G0W0@r2SCAN gives LiNb2B6 (P6/mmm) a τ$_{e}$ at 2 eV (G₀W₀) of 11.4 fs, an inelastic mean free path (IMFP) of 2 eV electrons from G₀W₀ of 5.6 nm, an inelastic mean free path (IMFP) of 5 eV electrons from G₀W₀ of 1.3 nm, a hot-hole lifetime at 2 eV (G0W0) of 12.9 fs and a hole IMFP at 2 eV (G0W0) of 6.7 nm. G0W0@r2SCAN gives Ta$_{2}$Ge (No. 140) a τ$_{e}$ at 2 eV (G₀W₀) of 6.8 fs, an inelastic mean free path (IMFP) of 2 eV electrons from G₀W₀ of 3.6 nm, an inelastic mean free path (IMFP) of 5 eV electrons from G₀W₀ of 0.6 nm, a hot-hole lifetime at 2 eV (G0W0) of 7.6 fs and a hole IMFP at 2 eV (G0W0) of 2.3 nm. G0W0@r2SCAN gives Ba2MgSn6 (P-3m1) a τ$_{e}$ at 2 eV (G₀W₀) of 9.2 fs, an inelastic mean free path (IMFP) of 2 eV electrons from G₀W₀ of 4.8 nm, an inelastic mean free path (IMFP) of 5 eV electrons from G₀W₀ of 1.0 nm, a hot-hole lifetime at 2 eV (G0W0) of 7.3 fs and a hole IMFP at 2 eV (G0W0) of 3.0 nm. G0W0@r2SCAN gives CaNiGa$_{4}$ (No. 63) a τ$_{e}$ at 2 eV (G₀W₀) of 12.8 fs, an inelastic mean free path (IMFP) of 2 eV electrons from G₀W₀ of 8.7 nm, an inelastic mean free path (IMFP) of 5 eV electrons from G₀W₀ of 1.22 nm, a hot-hole lifetime at 2 eV (G0W0) of 7.2 fs and a hole IMFP at 2 eV (G0W0) of 1.2 nm. G0W0@r2SCAN predicts that PtCu3 (Pm-3m) has a τ$_{e}$ at 2 eV (G₀W₀) of 13.8 fs, an inelastic mean free path (IMFP) of 2 eV electrons from G₀W₀ of 15.1 nm, an inelastic mean free path (IMFP) of 5 eV electrons from G₀W₀ of 2.9 nm, a hot-hole lifetime at 2 eV (G0W0) of 3.9 fs and a hole IMFP at 2 eV (G0W0) of 0.79 nm. G0W0@r2SCAN gives ZrNiIr (No. 74) (start: r²SCAN) a τ$_{e}$ at 2 eV (G₀W₀) of 4.5 fs, an inelastic mean free path (IMFP) of 2 eV electrons from G₀W₀ of 1.8 nm, a hot-hole lifetime at 2 eV (G0W0) of 3.2 fs, a hole IMFP at 2 eV (G0W0) of 0.9 nm and an inelastic mean free path (IMFP) of 5 eV electrons from G₀W₀ of 0.7 nm. G0W0@r2SCAN predicts that SrPtIn$_{2}$ (No. 63) has a τ$_{e}$ at 2 eV (G₀W₀) of 11.0 fs, an inelastic mean free path (IMFP) of 2 eV electrons from G₀W₀ of 5.1 nm, an inelastic mean free path (IMFP) of 5 eV electrons from G₀W₀ of 1.1 nm, a hot-hole lifetime at 2 eV (G0W0) of 6.5 fs and a hole IMFP at 2 eV (G0W0) of 2.7 nm. G0W0@r2SCAN predicts that CaLa$_{4}$N$_{4}$ (No. 87) has a τ$_{e}$ at 2 eV (G₀W₀) of 4.2 fs, an inelastic mean free path (IMFP) of 2 eV electrons from G₀W₀ of 0.8 nm, an inelastic mean free path (IMFP) of 5 eV electrons from G₀W₀ of 0.4 nm, a hot-hole lifetime at 2 eV (G0W0) of 10.4 fs and a hole IMFP at 2 eV (G0W0) of 2.28 nm. G0W0@r2SCAN gives ZnAl4 (R-3m) a τ$_{e}$ at 2 eV (G₀W₀) of 16.1 fs, an inelastic mean free path (IMFP) of 2 eV electrons from G₀W₀ of 23.0 nm, an inelastic mean free path (IMFP) of 5 eV electrons from G₀W₀ of 4.5 nm, a hot-hole lifetime at 2 eV (G0W0) of 11.3 fs and a hole IMFP at 2 eV (G0W0) of 15.1 nm. G0W0@r2SCAN predicts that Sc$_{2}$Co$_{3}$Al (No. 166) has a τ$_{e}$ at 2 eV (G₀W₀) of 3.5 fs, an inelastic mean free path (IMFP) of 2 eV electrons from G₀W₀ of 0.8 nm, an inelastic mean free path (IMFP) of 5 eV electrons from G₀W₀ of 0.32 nm, a hot-hole lifetime at 2 eV (G0W0) of 4.5 fs and a hole IMFP at 2 eV (G0W0) of 0.6 nm. G0W0@r2SCAN predicts that Ni5ZnAl2 (Cmmm) has a τ$_{e}$ at 2 eV (G₀W₀) of 7.4 fs, an inelastic mean free path (IMFP) of 2 eV electrons from G₀W₀ of 7.9 nm, an inelastic mean free path (IMFP) of 5 eV electrons from G₀W₀ of 2.1 nm, a hot-hole lifetime at 2 eV (G0W0) of 2.5 fs and a hole IMFP at 2 eV (G0W0) of 0.3 nm. G0W0@r2SCAN predicts that Ti$_{2}$Nb$_{3}$ (No. 139) (start: r²SCAN) has a τ$_{e}$ at 2 eV (G₀W₀) of 4.59 fs, an inelastic mean free path (IMFP) of 2 eV electrons from G₀W₀ of 2.6 nm, a hot-hole lifetime at 2 eV (G0W0) of 2.6 fs, a hole IMFP at 2 eV (G0W0) of 0.9 nm and an inelastic mean free path (IMFP) of 5 eV electrons from G₀W₀ of 0.5 nm. G0W0@r2SCAN gives MoAlSi (No. 153) a τ$_{e}$ at 2 eV (G₀W₀) of 8.4 fs, an inelastic mean free path (IMFP) of 2 eV electrons from G₀W₀ of 2.02 nm, an inelastic mean free path (IMFP) of 5 eV electrons from G₀W₀ of 1.1 nm, a hot-hole lifetime at 2 eV (G0W0) of 5.3 fs and a hole IMFP at 2 eV (G0W0) of 1.0 nm. G0W0@r2SCAN gives ZrGeSb (P4/nmm) a τ$_{e}$ at 2 eV (G₀W₀) of 14.1 fs, an inelastic mean free path (IMFP) of 2 eV electrons from G₀W₀ of 6.8 nm, an inelastic mean free path (IMFP) of 5 eV electrons from G₀W₀ of 1.0 nm, a hot-hole lifetime at 2 eV (G0W0) of 6.0 fs and a hole IMFP at 2 eV (G0W0) of 3.1 nm. G0W0@r2SCAN predicts that Ca2HgTl (Amm2) (start: r²SCAN) has a τ$_{e}$ at 2 eV (G₀W₀) of 5.6 fs, an inelastic mean free path (IMFP) of 2 eV electrons from G₀W₀ of 2.5 nm, a hot-hole lifetime at 2 eV (G0W0) of 2.1 fs, a hole IMFP at 2 eV (G0W0) of 1.4 nm and an inelastic mean free path (IMFP) of 5 eV electrons from G₀W₀ of 0.4 nm. G0W0@r2SCAN predicts that 1T-ZrTe2 (P-3m1) has a τ$_{e}$ at 2 eV (G₀W₀) of 3.6 fs, an inelastic mean free path (IMFP) of 2 eV electrons from G₀W₀ of 0.8 nm, an inelastic mean free path (IMFP) of 5 eV electrons from G₀W₀ of 1.3 nm, a hot-hole lifetime at 2 eV (G0W0) of 6.4 fs and a hole IMFP at 2 eV (G0W0) of 2.8 nm. G0W0@r2SCAN predicts that Y$_{4}$SiS$_{3}$ (No. 139) has a τ$_{e}$ at 2 eV (G₀W₀) of 6.1 fs, an inelastic mean free path (IMFP) of 2 eV electrons from G₀W₀ of 3.6 nm, an inelastic mean free path (IMFP) of 5 eV electrons from G₀W₀ of 0.9 nm, a hot-hole lifetime at 2 eV (G0W0) of 8.6 fs and a hole IMFP at 2 eV (G0W0) of 2.5 nm. G0W0@r2SCAN predicts that V$_{2}$SiC (No. 194) has a τ$_{e}$ at 2 eV (G₀W₀) of 3.14 fs, an inelastic mean free path (IMFP) of 2 eV electrons from G₀W₀ of 0.9 nm, an inelastic mean free path (IMFP) of 5 eV electrons from G₀W₀ of 0.5 nm, a hot-hole lifetime at 2 eV (G0W0) of 5.4 fs and a hole IMFP at 2 eV (G0W0) of 2.5 nm. G0W0@r2SCAN predicts that Zr$_{2}$AsTe (No. 160) has a τ$_{e}$ at 2 eV (G₀W₀) of 3.8 fs, an inelastic mean free path (IMFP) of 2 eV electrons from G₀W₀ of 1.0 nm, an inelastic mean free path (IMFP) of 5 eV electrons from G₀W₀ of 0.7 nm, a hot-hole lifetime at 2 eV (G0W0) of 5.9 fs and a hole IMFP at 2 eV (G0W0) of 2.4 nm. G0W0@r2SCAN gives Sc3C (C2/m) (start: r²SCAN) a τ$_{e}$ at 2 eV (G₀W₀) of 2.4 fs, an inelastic mean free path (IMFP) of 2 eV electrons from G₀W₀ of 0.5 nm, a hot-hole lifetime at 2 eV (G0W0) of 3.5 fs, a hole IMFP at 2 eV (G0W0) of 0.6 nm and an inelastic mean free path (IMFP) of 5 eV electrons from G₀W₀ of 0.1 nm. G0W0@r2SCAN predicts that Zr$_{4}$Ni$_{3}$Rh (No. 25) has a τ$_{e}$ at 2 eV (G₀W₀) of 5.7 fs, an inelastic mean free path (IMFP) of 2 eV electrons from G₀W₀ of 1.67 nm, an inelastic mean free path (IMFP) of 5 eV electrons from G₀W₀ of 0.5 nm, a hot-hole lifetime at 2 eV (G0W0) of 7.0 fs and a hole IMFP at 2 eV (G0W0) of 0.9 nm. G0W0@r2SCAN gives Ti$_{3}$MoB$_{4}$ (No. 6) a τ$_{e}$ at 2 eV (G₀W₀) of 8.7 fs, an inelastic mean free path (IMFP) of 2 eV electrons from G₀W₀ of 2.9 nm, an inelastic mean free path (IMFP) of 5 eV electrons from G₀W₀ of 0.5 nm, a hot-hole lifetime at 2 eV (G0W0) of 7.0 fs and a hole IMFP at 2 eV (G0W0) of 1.32 nm. G0W0@r2SCAN gives orthorhombic molybdenum digermanide a τ$_{e}$ at 2 eV (G₀W₀) of 14.3 fs, an inelastic mean free path (IMFP) of 2 eV electrons from G₀W₀ of 4.3 nm, an inelastic mean free path (IMFP) of 5 eV electrons from G₀W₀ of 1.1 nm, a hot-hole lifetime at 2 eV (G0W0) of 13.2 fs and a hole IMFP at 2 eV (G0W0) of 3.1 nm. G0W0@r2SCAN gives A15 V$_{3}$Ge a τ$_{e}$ at 2 eV (G₀W₀) of 6.0 fs, an inelastic mean free path (IMFP) of 2 eV electrons from G₀W₀ of 1.6 nm, an inelastic mean free path (IMFP) of 5 eV electrons from G₀W₀ of 0.45 nm, a hot-hole lifetime at 2 eV (G0W0) of 3.2 fs and a hole IMFP at 2 eV (G0W0) of 0.7 nm. G0W0@r2SCAN predicts that In$_{3}$Se$_{2}$S$_{2}$ (No. 12) has a τ$_{e}$ at 2 eV (G₀W₀) of 4.7 fs, an inelastic mean free path (IMFP) of 2 eV electrons from G₀W₀ of 2.2 nm, an inelastic mean free path (IMFP) of 5 eV electrons from G₀W₀ of 1.26 nm, a hot-hole lifetime at 2 eV (G0W0) of 14.3 fs and a hole IMFP at 2 eV (G0W0) of 4.7 nm. G0W0@r2SCAN gives AgIn (No. 221) a τ$_{e}$ at 2 eV (G₀W₀) of 12.8 fs, an inelastic mean free path (IMFP) of 2 eV electrons from G₀W₀ of 20.3 nm, an inelastic mean free path (IMFP) of 5 eV electrons from G₀W₀ of 4.5 nm, a hot-hole lifetime at 2 eV (G0W0) of 12.7 fs and a hole IMFP at 2 eV (G0W0) of 15.4 nm. G0W0@r2SCAN gives Ca2Pd3Au (R-3m) a τ$_{e}$ at 2 eV (G₀W₀) of 9.0 fs, an inelastic mean free path (IMFP) of 2 eV electrons from G₀W₀ of 3.7 nm, an inelastic mean free path (IMFP) of 5 eV electrons from G₀W₀ of 0.7 nm, a hot-hole lifetime at 2 eV (G0W0) of 7.2 fs and a hole IMFP at 2 eV (G0W0) of 1.68 nm. G0W0@r2SCAN predicts that BaPd$_{2}$Sn (No. 59) has a τ$_{e}$ at 2 eV (G₀W₀) of 5.0 fs, an inelastic mean free path (IMFP) of 2 eV electrons from G₀W₀ of 2.4 nm, an inelastic mean free path (IMFP) of 5 eV electrons from G₀W₀ of 0.8 nm, a hot-hole lifetime at 2 eV (G0W0) of 8.4 fs and a hole IMFP at 2 eV (G0W0) of 1.3 nm. G0W0@r2SCAN gives LiMg3Ga3 (C2/m) (start: r²SCAN) a τ$_{e}$ at 2 eV (G₀W₀) of 8.6 fs, an inelastic mean free path (IMFP) of 2 eV electrons from G₀W₀ of 7.2 nm, a hot-hole lifetime at 2 eV (G0W0) of 6.7 fs, a hole IMFP at 2 eV (G0W0) of 4.5 nm and an inelastic mean free path (IMFP) of 5 eV electrons from G₀W₀ of 1.8 nm. G0W0@r2SCAN gives RuB$_{4}$ (ruthenium tetraboride) (No. 59) a τ$_{e}$ at 2 eV (G₀W₀) of 11.0 fs, an inelastic mean free path (IMFP) of 2 eV electrons from G₀W₀ of 6.4 nm, an inelastic mean free path (IMFP) of 5 eV electrons from G₀W₀ of 2.4 nm, a hot-hole lifetime at 2 eV (G0W0) of 14.2 fs and a hole IMFP at 2 eV (G0W0) of 5.0 nm. G0W0@r2SCAN gives AlGe (P-1) (remark: a lower bound) a τ$_{e}$ at 2 eV (G₀W₀) of 32.9 fs, an inelastic mean free path (IMFP) of 2 eV electrons from G₀W₀ of 33.0 nm, a hot-hole lifetime at 2 eV (G0W0) of 32.9 fs and a hole IMFP at 2 eV (G0W0) of 25.5 nm. G0W0@r2SCAN gives La$_{3}$ZnGa$_{2}$ (No. 164) a τ$_{e}$ at 2 eV (G₀W₀) of 9.6 fs, an inelastic mean free path (IMFP) of 2 eV electrons from G₀W₀ of 0.9 nm, an inelastic mean free path (IMFP) of 5 eV electrons from G₀W₀ of 0.4 nm, a hot-hole lifetime at 2 eV (G0W0) of 2.6 fs and a hole IMFP at 2 eV (G0W0) of 1.11 nm.